Calculated properties

Compound & Symmetry & Method & Unit-cell parameter a [angstrom] & Cell length b [angstrom] & c-axis length [angstrom] & Density [g/cc] & Mean nearest-neighbour distance [angstrom] & Angle between the a and c axes of the conventional cell [degrees] \\
\hline
VTa$_3$O$_{10}$ & Cm & DFT (PBEsol) & 10.58 & 5.179 & 10.15 & 5.128 & 1.846 & 118.6 \\